First-principles data

CON2S2 (P212121) was studied in r2SCAN+rVV10, where its shear modulus equals 6 GPa and its Young's modulus equals 15 GPa.

Within r2SCANh, Mg7Zn4GeO12 (P3m1) is found to have a calculated band gap with spin-orbit coupling of 2.41 eV, a density of 4.95 g/cm³ and an energy above competing phases of 166 meV/atom.

The (011) surface of Na2TeO3 (P21/c) was studied in DFT-r2SCAN, where its surface energy equals 0.24 J/m².

Within DFT-HSE06, CuInSeS (Cc) is found to have a volume of 23.1 Å³ per atom.

La32PN31 (Pm-3m) was studied in DFT-r2SCAN, where its calculated band gap equals 0.25 eV.

Bi2TiO5 (P2_1) (spin-restricted) was studied in DFT-r2SCAN, where its calculated band gap equals 3.28 eV.

Within DFT-r2SCAN, CaPb3Te4 (Cmmm) is found to have a bulk modulus of 42 GPa.

A dilute Cu solute in Ta4Mo3Ir (Pmmm) was studied in DFT-r2SCAN, where its heat of solution of Cu equals 0.75 eV, its heat of solution of Cu at saturation equals 0.75 eV, its change of volume by one atom of Cu equals -1.5 Å³ and its excess of the heat at saturation over that from the element equals 0.00 eV.